First-principles data

At the DFT (r2SCAN) level, TaIr$_{4}$Al$_{5}$ (P4/mmm) shows an average atomic basin volume of tantalum from Bader analysis of 20.1 Å3, an average atomic basin volume of iridium from Bader analysis of 23.2 Å3 and an average atomic basin volume of aluminum from Bader analysis of 5.5 Å3.
According to DFT (r2SCAN), MnAgZn2 (Fm-3m) has an average atomic basin volume of manganese from Bader analysis of 13.2 Å3, an average atomic basin volume of silver from Bader analysis of 18.1 Å3 and an average atomic basin volume of zinc from Bader analysis of 14.2 Å3.
At the r²SCAN+rVV10 level, RbBaBiBr6 (P-31c) shows an average atomic basin volume of rubidium from Bader analysis of 29.6 Å3, an average atomic basin volume of barium from Bader analysis of 29.1 Å3, an average atomic basin volume of bismuth from Bader analysis of 21.9 Å3 and an average atomic basin volume of bromine from Bader analysis of 45.0 Å3.
According to r²SCAN+rVV10, FrNbTe$_{3}$ (P6$_{3}$mc) has an average atomic basin volume of francium from Bader analysis of 41.1 Å3, an average atomic basin volume of niobium from Bader analysis of 15.2 Å3 and an average atomic basin volume of tellurium from Bader analysis of 42.2 Å3.
According to r²SCAN+U, LiZn$_{2}$V$_{3}$O$_{8}$ (C2/c) has an average atomic basin volume of lithium from Bader analysis of 2.8 Å3, an average atomic basin volume of zinc from Bader analysis of 10.5 Å3, an average atomic basin volume of vanadium from Bader analysis of 7.1 Å3 and an average atomic basin volume of oxygen from Bader analysis of 12.2 Å3.
At the DFT (r2SCAN) level, LaPdSbO$_{6}$ (P312) shows an average atomic basin volume of lanthanum from Bader analysis of 19.3 Å3, an average atomic basin volume of palladium from Bader analysis of 10.9 Å3, an average atomic basin volume of antimony from Bader analysis of 9.0 Å3 and an average atomic basin volume of oxygen from Bader analysis of 14.2 Å3.
According to r²SCAN+rVV10, Cs$_{2}$Ga$_{6}$Ge$_{3}$S$_{14}$ (P$\bar{3}$m1) has an average atomic basin volume of cesium from Bader analysis of 37.0 Å3, an average atomic basin volume of gallium from Bader analysis of 12.3 Å3, an average atomic basin volume of germanium from Bader analysis of 15.1 Å3 and an average atomic basin volume of sulfur from Bader analysis of 29.9 Å3.
According to DFT (r2SCAN), MgCu$_{2}$Si$_{2}$ (I4/mmm) has an average atomic basin volume of magnesium from Bader analysis of 6.3 Å3, an average atomic basin volume of copper from Bader analysis of 14.4 Å3 and an average atomic basin volume of silicon from Bader analysis of 19.6 Å3.
According to r²SCAN+rVV10, C$_{9}$H$_{15}$N$_{3}$O (P$\bar{1}$) has an average atomic basin volume of carbon from Bader analysis of 8.3 Å3, an average atomic basin volume of hydrogen from Bader analysis of 6.1 Å3, an average atomic basin volume of oxygen from Bader analysis of 17.0 Å3 and an average atomic basin volume of nitrogen from Bader analysis of 12.9 Å3.
At the DFT (r2SCAN) level, La$_{12}$Co$_{5}$Ga (C2/m) shows an average atomic basin volume of lanthanum from Bader analysis of 28.5 Å3, an average atomic basin volume of cobalt from Bader analysis of 23.2 Å3 and an average atomic basin volume of gallium from Bader analysis of 38.6 Å3.
According to DFT (r2SCAN), Sr$_{5}$Ca$_{2}$Sn$_{3}$N$_{2}$ (Cmmm) has an average atomic basin volume of strontium from Bader analysis of 20.7 Å3, an average atomic basin volume of calcium from Bader analysis of 15.9 Å3, an average atomic basin volume of tin from Bader analysis of 51.1 Å3 and an average atomic basin volume of nitrogen from Bader analysis of 21.3 Å3.
According to DFT (r2SCAN), MnPt$_{9}$In$_{2}$ (P4/mmm) has an average atomic basin volume of manganese from Bader analysis of 9.6 Å3, an average atomic basin volume of platinum from Bader analysis of 17.1 Å3 and an average atomic basin volume of indium from Bader analysis of 12.7 Å3.